Simulation summary

formula  space group  case  method  remark  approx. Ta share of PDOS(E<sub>F</sub>) [%]  approx. F share of PDOS(E<sub>F</sub>) [%]
tantalum metal (Ta)  Im-3m, no. 229  randomly distributed F interstitials, 12.0 for every 100 atomic sites of the perfect crystal  r2SCAN on PBEsol geometries  not fully relaxed  99  1